First-principles data

bare Ru(0001), inhibitor layer of pinacolborane (bound by HBpin → BC6H12O2* + ½ H2), 1.57 nm² cell by rev-vdW-DF2//r2SCAN+rVV10 (remark: r2SCAN+rVV10 missed its lab check on layers' densities and losses) → saturated surface coverage, with filling stopped when sites run out or the energy gain per further molecule is more than 1.6 eV below that of the first 2.5 molecules per nm²
TiN(100) (clean surface), inhibitor layer of 3-hexyne (bound by hexyne → C6H9* + ½ H2), 1.78 nm² of surface per supercell by rev-vdW-DF2//r2SCAN+rVV10 (remark: r2SCAN+rVV10 missed its lab check on layers' densities and losses; its electronic state is in doubt) → saturated surface coverage, with filling stopped when sites run out or the energy gain per further molecule is more than 0.5 eV below that of the first 2.8 molecules per nm²
amorphous SiO2 with 4.1 OH per nm², inhibitor layer of 3-hexyne (bound by hexyne + H* → C6H11*), 1.45 nm² cell by r2SCAN+rVV10 (remark: this method missed its lab check on layers' densities and losses; one patch of a glass that a learned potential made; the slab has a lower form; this layer may not form) → saturated surface coverage, with filling stopped when sites run out or the energy gain per further molecule is more than 0.7 eV below that of the first 3.4 molecules per nm²
W (110), bare, inhibitor layer of methoxytrimethylsilane (bound by SiMe3(OMe) → SiC4H11O* + ½ H2), 1.48 nm² of surface per supercell by RPBE//r2SCAN+rVV10 (remark: r2SCAN+rVV10 missed its lab check on layers' densities and losses; a molecule has in effect broken) → saturated surface coverage, with filling stopped when sites run out or the energy gain per further molecule is more than 0.9 eV below that of the first 2.0 molecules per nm²
Mo (110), bare, inhibitor layer of pyrrole (bound by pyrrole → C4H4N* + ½ H2), 1.54 nm² of surface per supercell by RPBE//r2SCAN+rVV10 (remark: r2SCAN+rVV10 missed its lab check on layers' densities and losses; the full layer is unfavourable at 200 °C and 100 Pa) → saturated surface coverage, with filling stopped when sites run out or the energy gain per further molecule is more than 2.0 eV below that of the first 3.9 molecules per nm²
amorphous Si3N4, surface groups: 4.3 NH2/nm² + 4.3 NH/nm², inhibitor layer of pinacolborane (bound by HBpin + H* → BC6H12O2* + H2), 1.16 nm² of surface per supercell by rev-vdW-DF2//r2SCAN+rVV10 (remark: r2SCAN+rVV10 missed its lab check on layers' densities and losses; one patch of a glass that a learned potential made; the slab has a lower form) → saturated surface coverage, with filling stopped when sites run out or the energy gain per further molecule is more than 0.5 eV below that of the first 1.7 molecules per nm²
amorphous HfO2 surface with an OH density of 6.7 nm⁻², inhibitor layer of diethyl sulfide (bound by Et2S → Et2S*), 1.19 nm² of surface per supercell by ωB97M-V//r2SCAN+rVV10 (remark: r2SCAN+rVV10 missed its lab check on layers' densities and losses; one patch of a glass that a learned potential made; this layer may not form) → saturated surface coverage, with filling stopped when sites run out or the energy gain per further molecule is more than 0.5 eV below that of the first 0.8 molecules per nm²
amorphous Al2O3 surface with an OH density of 7.2 nm⁻², inhibitor layer of (3-aminopropyl)triethoxysilane (bound by APTES + OH* → SiC9H22NO3* + H2O), 1.11 nm² of surface per supercell by ωB97M-V//r2SCAN+rVV10 (remark: r2SCAN+rVV10 missed its lab check on layers' densities and losses; another form of the layer is likelier; one patch of a glass that a learned potential made; some protons have moved; the full layer is unfavourable at 200 °C and 100 Pa; the slab has a lower form) → saturated surface coverage, with filling stopped when sites run out or the energy gain per further molecule is more than 0.8 eV below that of the first 2.7 molecules per nm²
bare Cu(111), inhibitor layer of butyl(dimethylamino)dimethylsilane (bound by SiMe2(nBu)(NMe2) → SiC8H20N* + ½ H2), 1.48 nm² cell by RPBE//r2SCAN+rVV10 (remark: r2SCAN+rVV10 missed its lab check on layers' densities and losses) → saturated surface coverage, with filling stopped when sites run out or the energy gain per further molecule is more than 0.5 eV below that of the first 2.0 molecules per nm²
amorphous Ta2O5 surface with an OH density of 4.7 nm⁻², inhibitor layer of acetylacetone (enol) (bound by Hacac + OH* → C5H7O2* + H2O), 1.27 nm² of surface per supercell by rev-vdW-DF2//r2SCAN+rVV10 (remark: r2SCAN+rVV10 missed its lab check on layers' densities and losses; one patch of a glass that a learned potential made; the slab has a lower form) → saturated surface coverage, with filling stopped when sites run out or the energy gain per further molecule is more than 1.0 eV below that of the first 3.1 molecules per nm²